Calculated properties

Within DFT (PBEsol), hcp Sn (space group P63/mmc) is found to have a density of states within about 0.2 eV of the Fermi energy of 0.511 states/eV per atom and an average electron speed at the Fermi level of 12.43 10⁵ m/s.
Within optPBE-vdW, the (0001) face of Ir (space group P63/mmc) (film 6.6 angstroms in thickness) is found to have a density of states within about 0.2 eV of the Fermi energy of 1.625 states/eV per atom.